SiH4 adsorbed on Si-terminated C54-TiSi2(111) | r2SCAN+rVV10//rev-vdW-DF2 (remark: the same calculation in rev-vdW-DF2 missed its lab check on binding energies; a pose with a barely broken bond is lower; some starts fell apart, so it may be short-lived) | ΔG<sub>ads</sub> (harmonic approximation, 200 °C, 10 Pa) 0.72 eV | ΔG<sub>ads</sub> (harmonic approximation, 300 °C, 10 Pa) 0.89 eV | ΔG<sub>ads</sub> (harmonic approximation, 400 °C, 10 Pa) 1.06 eV
pyridine adsorbed on dried amorphous SiO2, with strained, exposed Si and 1.4 free OH per nm², adsorbed as the whole molecule, 0.69 per square nanometre | r2SCAN+rVV10 (remark: this method missed its lab check; one small patch, and a learned potential made the glass; the surface is metastable, as it has a lower form) | adsorption energy E<sub>ads</sub> (negative = exothermic) -1.85 eV
Ge dangling bond with two Ge and one O back bonds near the Ge(001)/Al<sub>2</sub>O<sub>3</sub> interface, 0.3 Å into the Ge from interface 2, the lower (001) face of Ge against Al2O3, total charge 0, reaction: Ge• + HF → Ge-F + H | RPBE (remark: one path at one site in one model; the released atom ends up bonded, not free; a doubtful saddle; no saddle lies above both ends; not checked against measurements) | energy of the transition state with respect to the neutral dangling bond plus free HF 0.71 eV
TaCl<sub>4</sub> adsorbed on the (110) facet of Al<sub>3</sub>Ta with Al as the terminating layer | detailed balance with unit sticking on r2SCAN+rVV10//rev-vdW-DF2 (remark: the same calculation in rev-vdW-DF2 missed its lab check on binding energies; the program warned about an electronic state) | log10(k<sub>des</sub>/s⁻¹) at 200 °C -17.1 | log10(k<sub>des</sub>/s⁻¹) at 300 °C -11.0 | log10(k<sub>des</sub>/s⁻¹) at 400 °C -6.7
an intermediate of the gas-phase ligand exchange Ga(CH3)3 + TiCl4 → Ga(CH3)2Cl + Ti(CH3)Cl3, singlet, with both the old and the new bonds | ωB97X-D3(BJ) | Ti-C bond distance (bond that forms during the reaction) 2.44 angstrom | MBO(Ti–C) for the bond formed during the reaction 0.53
cubic Y<sub>4</sub>RuCd in F-43m, no. 216, structure optimized with r2SCAN | HSE06 + Boltzmann transport with a constant mean free path (remark: the same calculation in r2SCAN missed its lab check) | Hall carrier density at 295 K from the absolute value of the average Hall coefficient 5.02 ×10²² cm⁻³ | Hall mobility per nanometre of carrier mean free path (T = 295 K) 0.168 cm² V⁻¹ s⁻¹
zinc-blende SiGe in F-43m, vacancy of Ge next to a vacancy of Si, an ordered alloy, charge -3, spin 1/2, about C1 symmetry, nucleus: Si with 3 Ge at 2.48 to 2.60 Å and 1 Si at 2.80 Å, 4.29 Å from the atom with the most spin | HSE06 (remark: sensitive to the k-mesh; rough, as it's sensitive to the k-mesh; the isotropic part lacks core polarization) | ²⁹Si HFC A<sub>xx</sub> (principal value of smallest magnitude) 54.7 MHz | ²⁹Si A-tensor principal component of second-largest magnitude 59.6 MHz | largest-magnitude principal value of the ²⁹Si hyperfine tensor 62.3 MHz
silicon (100) surface, 2×1 dimer reconstruction, with one chlorine atom on each dimer atom, reaction Cl* + SiH3Me → H* + SiH2MeCl (SiH3Me = methylsilane), A = 1.18 nm² per cell | r2SCAN+rVV10 (remark: not checked against measurements) | ΔE<sub>rxn</sub> (separated reactants → adsorbed products) -0.11 eV | reaction energy from the separated reactants to the separated products -0.13 eV
gas-phase electron-impact dissociative ionization IrO<sub>2</sub>Cl + e⁻ → O⁺ + IrOCl + 2e⁻ | CCSD(T)//ωB97X-D3(BJ) (remark: not checked against measurements; some of this molecule's thresholds have a large triples correction; spin-contaminated) | 0 K thermochemical limit for the reaction 18.34 eV
gaseous BCl(NEtMe), name: chloro(ethylmethylamido)boron | B2GP-PLYP-D3(BJ)//ωB97X-D3(BJ) (remark: not checked against measurements) | vertical IP 7.74 eV | adiabatic IE 6.20 eV | vertical electron affinity EA_v 0.02 eV | EA_adiab 0.45 eV | VDE (anion) 1.04 eV
PF<sub>3</sub> adsorbed on the Rh(111) surface precovered with 4.0 × 10^14 CO/cm², in-plane cell area 1.01 nm² | rev-vdW-DF2 | closest P(ads)–Rh(surf) contact 2.15 angstrom | F–P bond length in the adsorbate 1.57 angstrom
C at the coincidence interface of Cu(111) with β-Si3N4(0001), one solute atom per 0.50 nm², matched at 9:1 surface cells, rotated by 0°, Si3N4 strained by -0.3% and -0.3% | RPBE (remark: the same calculation in r2SCAN missed its lab check; an idealized interface, with no sites tried inside the Si3N4; the conductor would break within itself first; the fracture surfaces are metastable) | Rice-Wang change in cleavage work per impurity atom (negative when embrittling), impurity left on the Cu side of the cleaved interface 0.59 eV
AlMe3 adsorbed on the bare tungsten (110) surface, coverage 0.88 per nm², reacted: split into AlCH3 (on W) and 2 × CH3 (on W), 2 Al-C bonds opened | vdW-DF2 (remark: the same calculation in r2SCAN+rVV10 missed its lab check; counts from the monomer, though the vapour can be largely dimers; other products may be lower) | E<sub>ads</sub> for reactive adsorption from the gas phase (negative if exothermic) -1.58 eV
a-Si<sub>3</sub>N<sub>4</sub> with 4.3 NH<sub>2</sub>/nm² and 4.3 NH/nm², MoO2Cl2 adsorbed on a full inhibitor layer of 2,2,6,6-tetramethyl-3,5-heptanedione (enol) (bound by Hthd + NH2* → C11H19O2* + NH3; 1.7 per nm²), A = 1.16 nm² per cell | transition-state theory on optB88-vdW//r2SCAN+rVV10 (remark: not checked against measurements; one patch of a glass that a learned potential made; the slab has a lower form; with estimated vibrations) | log10(k<sub>des</sub>/s⁻¹) for molecular desorption at 250 °C 12.8
amorphous In-Ga-Zn oxide (In:Ga:Zn = 2:3:1), O atom (bonded to 1 In and 3 Ga at 2.01 to 2.18 Å), defect-free, quenched sample 1 | HSE06 on r2SCAN geometries (remark: such values missed their lab check; a learned potential made the glass) | ¹⁷O quadrupole coupling constant (C_Q) -2.80 MHz
cleavage of the Si–N bond by aqueous HF<sub>2</sub>⁻ in the Si(CH<sub>3</sub>)(NH<sub>2</sub>)<sub>2</sub>-NHSiH<sub>3</sub> cluster model of SiCN, associative pathway, 3 additional explicit waters, etchant concentration 1 mol/L | B3LYP-D4/C-PCM (remark: this method missed its lab check; probably overstates the barrier, as another protonated group would leave first; ωB97M-V's Si-N barriers are far below those from measured etch rates) | Gibbs free energy rise ΔG (25 °C, between the two barrier-defining points of ωB97M-V) 64.9 kJ mol⁻¹
gaseous Htriaz, name: 1,3-diisopropyltriazene | ωB97X-D3(BJ) | E<sub>ZPE</sub> 5.896 eV
the gas-phase dissociative ionization e⁻ + Pt(C2H4)(CO)3 → Pt(CO)3⁺ + C2H4 + 2 e⁻ | ωB97M-V//ωB97X-D3(BJ) (remark: not checked against measurements) | 0 K thermochemical limit for the reaction 8.74 eV
a-Si<sub>2</sub>N<sub>2</sub>O (1.7 NH<sub>2</sub> nm⁻², 3.4 OH nm⁻², 3.4 NH nm⁻²), etch step (*N)(*O)2SiF + HF(g) → (*O)2SiF2 + *NH (HF breaking the Si-N back bond, with a neighbouring group of the surface as the proton's relay), at the Si that starts bonded to F at 1.59, O at 1.62, O at 1.62 and N at 1.70 Å, whose 1.70 Å bond breaks, 1.18 nm² cell | r2SCAN+rVV10 (remark: not checked against measurements; one patch of a glass that a learned potential made; one site of one small amorphous model; the surface is metastable, as it has a lower form) | adsorption energy ΔE<sub>ads</sub> of the unreacted species (more negative = more strongly bound) -0.61 eV
CH3CHOH adsorbed on Cu(111) | optB88-vdW//rev-vdW-DF2 (remark: the same calculation in rev-vdW-DF2 missed its lab check) | formation energy E<sub>f</sub> with respect to gaseous CH<sub>4</sub>, H<sub>2</sub>O and H<sub>2</sub> 2.23 eV
gaseous PH2(OtBu), name: (tert-butoxy)phosphine | binary-encounter-Bethe (BEB) theory on Hartree-Fock orbitals with an ωB97M-V threshold (remark: not checked against measurements) | Maxwellian electron-impact ionization rate coefficient at T<sub>e</sub> = 2 eV 3e-16 m³/s | Maxwellian electron-impact ionization rate coefficient at T<sub>e</sub> = 3 eV 2.5e-15 m³/s | Maxwellian electron-impact ionization rate coefficient at T<sub>e</sub> = 5 eV 1.8e-14 m³/s | Maxwellian electron-impact ionization rate coefficient at T<sub>e</sub> = 10 eV 9.9e-14 m³/s
chlorine substituting for oxygen in amorphous indium gallium zinc oxide (In:Ga:Zn = 3:1:1), Fermi level at the conduction band edge, reference states ½Cl<sub>2</sub> and ½O<sub>2</sub>, oxygen site with original nearest neighbors Ga (1.83 Å) and In (2.07, 2.20 Å) | r2SCAN (remark: a learned potential made the glass; not checked against measurements; one site in one model; in a larger cell the conduction band may take its electrons; includes a lasting rearrangement of the glass) | formation energy of the defect in the -1 charge state 3.61 eV
SiClI<sub>3</sub> adsorbed on the (10-12) facet of NbSi<sub>2</sub> with Si as the terminating layer | rev-vdW-DF2 (remark: this method missed its lab check) | E<sub>ads</sub> (negative if bound) -0.85 eV | ΔE<sub>f</sub> [HCl(g)/SiH<sub>4</sub>(g)/HI(g)/H<sub>2</sub>(g) reference] -3.60 eV
monoclinic HfO2 in P21/c, Sn on Hf's site, net spin 1 μB at charge -1 and 0 μB at charge -2 | r2SCAN (remark: one charge is never the lowest (negative U); the host also self-traps holes; such barriers missed their lab check, and real ones can be far lower) | ΔE<sub>b</sub> for hole capture, q = -2 (classical, from potential energy curves along the configuration coordinate) 1.72 eV | Marcus barrier for hole capture in charge state -2 1.60 eV